Simulation summary

La2Ge3Si (space group Pmm2) was studied in r2SCAN meta-GGA, where its unscreened free-carrier plasma energy ħω_p equals 4.77 eV, its lowest unscreened intraband plasma energy over electric-field directions equals 3.44 eV, its lowest volume plasmon energy Ep equals 13.63 eV, its −ε1/ε2 at 633 nm equals 0.30, its total solar absorptance of an opaque surface equals 39 % and its visible light transmittance of a 10 nm film equals 29 %.
TiAl (space group Pnma) was studied in r2SCAN meta-GGA, where its unscreened free-carrier plasma energy ħω_p equals 2.30 eV, its lowest unscreened intraband plasma energy over electric-field directions equals 2.06 eV, its lowest volume plasmon energy Ep equals 16.85 eV, its total solar absorptance of an opaque surface equals 45 %, its visible light transmittance of a 10 nm film equals 20 % and its width of the hyperbolic frequency range equals 0.00 eV.
Zn5MgSc6 (space group Immm) was studied in r2SCAN meta-GGA, where its unscreened free-carrier plasma energy ħω_p equals 3.47 eV, its lowest unscreened intraband plasma energy over electric-field directions equals 3.30 eV, its lowest volume plasmon energy Ep equals 13.09 eV, its total solar absorptance of an opaque surface equals 47 %, its visible light transmittance of a 10 nm film equals 28 % and its width of the hyperbolic frequency range equals 0.00 eV.
Au4CeSi2 (space group Cmmm) was studied in r2SCAN meta-GGA, where its unscreened free-carrier plasma energy ħω_p equals 5.08 eV, its lowest unscreened intraband plasma energy over electric-field directions equals 4.62 eV, its lowest volume plasmon energy Ep equals 13.33 eV, its −ε1/ε2 at 633 nm equals 0.17, its total solar absorptance of an opaque surface equals 39 % and its visible light transmittance of a 10 nm film equals 29 %.
Ru3S8 (space group R-3) was studied in r2SCAN meta-GGA, where its unscreened free-carrier plasma energy ħω_p equals 1.92 eV, its lowest unscreened intraband plasma energy over electric-field directions equals 1.86 eV, its lowest volume plasmon energy Ep equals 23.09 eV, its total solar absorptance of an opaque surface equals 65 %, its visible light transmittance of a 10 nm film equals 42 % and its width of the hyperbolic frequency range equals 0.00 eV.
Within r2SCAN meta-GGA, Y3RhPt2InSn2 (space group Amm2) is found to have an unscreened free-carrier plasma energy ħω_p of 3.78 eV, a lowest unscreened intraband plasma energy over electric-field directions of 2.70 eV, a lowest volume plasmon energy Ep of 14.47 eV, a total solar absorptance of an opaque surface of 51 %, a visible light transmittance of a 10 nm film of 23 % and a width of the hyperbolic frequency range of 0.00 eV.
InSc4N2S (space group P-6m2) was studied in r2SCAN meta-GGA, where its unscreened free-carrier plasma energy ħω_p equals 3.66 eV, its lowest unscreened intraband plasma energy over electric-field directions equals 1.05 eV, its lowest volume plasmon energy Ep equals 13.68 eV, its total solar absorptance of an opaque surface equals 54 %, its visible light transmittance of a 10 nm film equals 41 % and its width of the hyperbolic frequency range equals 0.00 eV.
Within r2SCAN meta-GGA, Pd3Ca2Sb2 (space group C2/m) is found to have an unscreened free-carrier plasma energy ħω_p of 3.74 eV, a lowest unscreened intraband plasma energy over electric-field directions of 2.34 eV, a lowest volume plasmon energy Ep of 13.22 eV, a −ε1/ε2 at 633 nm of 0.03, a total solar absorptance of an opaque surface of 49 % and a visible light transmittance of a 10 nm film of 37 %.
Within r²SCAN+U, OsNiBa2O6 (space group P-3m1) is found to have an unscreened free-carrier plasma energy ħω_p of 0.76 eV, a lowest unscreened intraband plasma energy over electric-field directions of 0.12 eV, a lowest volume plasmon energy Ep of 0.70 eV, a transparency bandwidth above the plasmon resonance of 1.52 eV, a total solar absorptance of an opaque surface of 79 % and a visible light transmittance of a 10 nm film of 77 %.
GaIr2MgSc4 (space group R-3m) was studied in r2SCAN meta-GGA, where its unscreened free-carrier plasma energy ħω_p equals 3.02 eV, its lowest unscreened intraband plasma energy over electric-field directions equals 2.63 eV, its lowest volume plasmon energy Ep equals 13.55 eV, its total solar absorptance of an opaque surface equals 50 %, its visible light transmittance of a 10 nm film equals 39 % and its width of the hyperbolic frequency range equals 0.00 eV.
Within r2SCAN meta-GGA, Sc8GeP3Se4 (space group R-3m) is found to have an unscreened free-carrier plasma energy ħω_p of 4.01 eV, a lowest unscreened intraband plasma energy over electric-field directions of 3.44 eV, a lowest volume plasmon energy Ep of 17.91 eV, a total solar absorptance of an opaque surface of 60 %, a visible light transmittance of a 10 nm film of 45 % and a width of the hyperbolic frequency range of 0.07 eV.
Within r2SCAN meta-GGA, InZrIr2 (space group I4/mmm) is found to have an unscreened free-carrier plasma energy ħω_p of 5.23 eV, a lowest unscreened intraband plasma energy over electric-field directions of 2.26 eV, a lowest volume plasmon energy Ep of 14.41 eV, a total solar absorptance of an opaque surface of 43 %, a visible light transmittance of a 10 nm film of 17 % and a width of the hyperbolic frequency range of 1.34 eV.